Computed values

akimotoite (magnesium metasilicate), uniaxial strain ε = -0.75% along [1-100] by r2SCAN => ε(0) 9.2; vs measured: unstrained MgSiO3 (phase not stated): static permittivity 6 (ceramic, at 1 MHz)
KInO2 [Pna21] by PBEsol => ε(0) 9.1
SrPdH4 [Immm] by PBEsol => ε(0) 12.5
MgTiTeO6 [P312] by r2SCAN => ε(0) 16.2
Rb2KTeH [P4/mmm], uniaxial strain ε = +1% along [100] by SG4 => ε(0) 14.2
CuGeNO [Pmc21] by r²SCAN+D3(BJ)-ATM => ε(0) 8.2
Li2TlAlSe4 [I-4], -1% biaxial strain in the (001) plane by r2SCAN => ε(0) 9.7
KHBr2 [I4/mcm] by r²SCAN+D3(BJ) => ε(0) 7.7
NaBC [P63/mmc], (0001) biaxial strain, ε = -1.5% by r2SCAN (remark: doubtful) => ε(0) 10.4
Rb2SeI4 [I4/mmm] by r2SCAN => ε(0) 7.3
Zn2Si2PAs3 [C2], (001) biaxial strain, ε = +2% by PBEsol (remark: doubtful) => ε(0) 14.4
Ca3CdO4 [Pmmm], -1.5% biaxial (001) strain at constant perpendicular cell length by r2SCAN => ε(0) 13.5
SrCa2O3 [P-3m1] by PBEsol => ε(0) 16.9
CsCuSe [Cmcm], uniaxially strained by +2.4% along [100], zero transverse strain by PBEsol => ε(0) 8.3
Bi5SbO8S [P1] by r2SCAN => ε(0) 28.5
NiAs-type BaO [P63/mmc], -1.2% uniaxial strain along [1-100] by r2SCAN => ε(0) 23.0; vs measured: unstrained BaO (Fm-3m): static permittivity 34 (at 248 and 333 K, 600 MHz)
Ba4SrTe5 [I4/mmm] by PBEsol => ε(0) 12.9
LiLu2NbO6 [R3] by r2SCAN => ε(0) 16.0
Ca4PBiO [I4mm] by PBEsol (remark: doubtful) => ε(0) 24.2
SrC2N2Se2 [C2/c] by r2SCAN => ε(0) 6.8
CdZn2Se3 [Imm2], pressurized to 4 GPa by r2SCAN => ε(0) 9.1
Na2In3Br4Cl [C2/m] by PBEsol => ε(0) 18.9
kesterite Ag2ZnGeS4 by PBEsol (remark: doubtful) => ε(0) 10.6
Sr2ScSbO6 [I4/m] by r²SCAN+D3(BJ) => ε(0) 19.2; vs measured: Sr2ScSbO6 (tetragonal): static permittivity 12.5 (at 1 MHz)
SrGaAlTe4 [P4/nbm], at the lattice parameters of BaGaAlTe4 by PBEsol (remark: doubtful) => ε(0) 13.3
MgBeZn2Te4 [R3m] by PBEsol => ε(0) 10.1
YAlO3 [Imma], -3% uniaxial strain along [100] by PBEsol => ε(0) 19.2; vs measured: unstrained YAlO3 (Pnma): static permittivity 15.7 (at 10 GHz)
ZnAg2TiS4 [I-4] by PBEsol => ε(0) 12.8
sodium zinc arsenate (NaZnAsO4) [I-4], uniaxially strained by +2% along [100], zero transverse strain by r2SCAN => ε(0) 7.2
PbGe2Cl6 [C2/m] by r2SCAN => ε(0) 10.3
Mg2HgZnS4 [R3m] by PBEsol (remark: doubtful) => ε(0) 9.9
pyrochlore Lu2Ge2O7 [Fd-3m] by r2SCAN => ε(0) 18.3